Computed values

CdSnSb2 (I-42d) by HSE -> formation enthalpy -0.09 eV/atom
zinc blende InN, Au<sub>In</sub>, 1 in 27 by OFR2 -> net μ<sub>spin</sub> per cell 2 μ_B, largest atomic spin magnetic moment 0.474 μ_B
AgTlGeF<sub>6</sub> (P312), O<sub>F</sub>, 5.56% O by HSE12 (remark: doubtful) -> calculated widest band gap in the vicinity of the Fermi level 2.989 eV
Ba<sub>2</sub>LaFe<sub>3</sub>O<sub>9</sub> (P-3m1) by GGA-PBEsol -> density of electronic states g(E) within roughly 0.4 eV on either side of the Fermi level 0.329 states/eV per atom, near-E<sub>F</sub> spin polarization -45.61 %, largest atomic spin magnetic moment 2.741 μ_B